Simulation summary

ωB97M-V/SMD//B3LYP-D4 run on first transition state in the aqueous oxidation of the Si-C bond of Si(OSiH3)2(OH)-CH3 (a cluster model of a low-k organosilicate) by H2O2, 3 further explicit waters, etchant at 1 mol/L, multistep oxidation; at this point: Si-O forms and 2 H transfers finished: Wiberg index of the scissile Si–C bond to the leaving group = 0.77, IAO atomic charge at the Si centre = 1.76 e, IAO partial charge of the leaving carbon atom = -0.92 e, WBI(Si–O, forming) = 0.41
ωB97M-V/SMD//B3LYP-D4 run on third transition state in the aqueous oxidation of the Si-C bond of Si(OH)F2-CH2SiH3 (a cluster model of SiC or SiCO) by peracetic acid, 3 further explicit waters, etchant at 1 mol/L, multistep oxidation; at this point: C-O forms, Si-C breaks and O-O breaks (remark: probably too high, as this functional overestimates saddles with a long O-O bond) finished: Wiberg index of the scissile Si–C bond to the leaving group = 0.49, IAO atomic charge at the Si centre = 1.88 e, IAO partial charge of the leaving carbon atom = -1.00 e
ωB97M-V/SMD//B3LYP-D4 run on first transition state in the aqueous cleavage of the Si-C bond of Si(OH)3-CH2SiH3 (a cluster model of SiC or SiCO) by HF, 6 further explicit waters, etchant at 1 mol/L, dissociative path; at this point: H transfer finished: Wiberg index of the scissile Si–C bond to the leaving group = 0.51, IAO atomic charge at the Si centre = 1.90 e, IAO partial charge of the leaving carbon atom = -1.13 e
ωB97M-V/SMD//B3LYP-D4 run on second transition state in the aqueous cleavage of the Si-C bond of Si(OH)3-CH3 (a low-k organosilicate cluster model) by OH⁻, no further explicit waters, etchant at 1 mol/L, associative path; at this point: Si-C breaks and H transfer finished: Wiberg index of the scissile Si–C bond to the leaving group = 0.17, IAO atomic charge at the Si centre = 1.90 e, IAO partial charge of the leaving carbon atom = -1.07 e
ωB97M-V/SMD//B3LYP-D4 run on second transition state in the aqueous cleavage of the Si-C bond of Si(OH)2F-CH3 (a cluster model of a low-k organosilicate) by F⁻ with NH4⁺, 3 further explicit waters, etchant at 1 mol/L, its parts already together, associative path; at this point: Si-C breaks and H transfer finished: Wiberg index of the scissile Si–C bond to the leaving group = 0.24, IAO atomic charge at the Si centre = 1.97 e, IAO partial charge of the leaving carbon atom = -0.97 e
ωB97M-V/SMD//B3LYP-D4 run on second transition state in the aqueous cleavage of the Si-C bond of Si(OH)3-CH2F (a cluster model of a low-k film, as made or after a plasma) by HF, 3 further explicit waters, etchant at 1 mol/L, associative path; at this point: Si-C breaks and H transfer finished: Wiberg index of the scissile Si–C bond to the leaving group = 0.29, IAO atomic charge at the Si centre = 1.91 e, IAO partial charge of the leaving carbon atom = -0.42 e